First-principles data

When Sc3AlN4 in P2/m is calculated with rev-vdW-DF2 (remark: doubtful: it includes the strain energy of another functional's geometry), the formation energy is -1.88 eV per atom.

When Hf3TiRu2 in Amm2 is calculated with rMS-RPBEl (remark: doubtful: it includes the strain energy of another functional's geometry), the formation energy is -0.48 eV per atom.

We ran MACE-MPA-0 (machine-learned potential) on tetragonal TiNbCo₄Ag₂ in P4̄m2 and found that its formation energy is 0.15 eV per atom.

When IrNi3Ag6Al2 in P3m1 is calculated with DFT-HSE06 (remark: doubtful: it includes the strain energy of another functional's geometry), the formation energy is 0.17 eV per atom.

We ran SevenNet-0 (machine-learned potential) on In4AlPAs4 in Imm2 and found that its formation energy is -0.28 eV per atom.

When trigonal TlRuCrO₆ in P3̄1c is calculated with DFT-PBEsol (remark: doubtful: the cell isn't fully relaxed), the formation energy is -1.23 eV per atom.

When MgGeO3 in P21/m is calculated with MACE-MPA-0+D3(BJ) (machine-learned potential), the formation energy is -2.33 eV per atom. Measurements on MgGeO3 (phase not stated) find a formation enthalpy of -1208.3 kJ/mol, or -2.5046 eV/atom (298 K).

When trigonal NbW₃SSe₇ in P3m1 is calculated with r²SCAN+D3(BJ), the formation energy is -0.73 eV per atom.

When PdAg2Cu3Sn6 in P3m1 is calculated with AM05, the formation energy is -0.12 eV per atom.

When trigonal Nb₃ZrBi₂P₂ in P3m1 is calculated with DFT-r2SCAN, the formation energy is -0.62 eV per atom.

When LuScTa2O8 in P2 is calculated with LAK (remark: doubtful: it includes the strain energy of another functional's geometry), the formation energy is -3.60 eV per atom.

We ran N12 on cubic TaRuFeAl in F4̄3m and found that its formation energy is -0.64 eV per atom.

When trigonal Hf₂TaSe₃Te₃ in P3m1 is calculated with r²SCAN+rVV10, the formation energy is -1.02 eV per atom.

When VPt4Se8Te2 in P3m1 is calculated with r²SCAN+D3(BJ), the formation energy is -0.46 eV per atom.

When monoclinic MgGeIn₂Ga₂O₈ in Cm is calculated with SevenNet-0 (machine-learned potential) (remark: doubtful: it relaxed to a cell whose proportions differ from the given one's by over 8%), the formation energy is -1.69 eV per atom.

When monoclinic Ti₅TeS₃ in Cm is calculated with PET-MAD-S 1.6 (machine-learned potential), the formation energy is -1.28 eV per atom.

We ran DFT-HSE06 on monoclinic Cs₂Cu₂CrTe₄ in C2/m (remark: doubtful: it includes the strain energy of another functional's geometry) and found that its formation energy is -0.64 eV per atom.

We ran DFT-HSE06 on ε-titanium monoxide (remark: doubtful: it includes the strain energy of another functional's geometry) and found that its formation energy is -2.71 eV per atom. In experiments on TiO (cubic, Fm-3m), the formation enthalpy is -519.7 kJ/mol (298 K).

We ran PET-OMat-S (machine-learned potential) on triclinic ordered LaFeSi₀.₅Ge₁.₅ in P1 and found that its formation energy is -0.59 eV per atom.

When hexagonal SrAuBi in P6̄m2 is calculated with RPA@r²SCAN, the formation energy is -0.74 eV per atom.

We ran PET-MAD-S 1.6 (machine-learned potential) on hexagonal ScPd₆Si₂ in P6̄2m and found that its formation energy is -0.62 eV per atom.

We ran PET-OMat-S (machine-learned potential) on hexagonal HgScAu in P6̄2m and found that its formation energy is -0.53 eV per atom.

We ran r²SCAN+rVV10 on monoclinic V₄Mn₅O₁₂ in C2/c and found that its formation energy is -2.38 eV per atom.

When tetragonal YOs₂Ge₂ in I4/mmm is calculated with DFT (LDA), the formation energy is -0.41 eV per atom.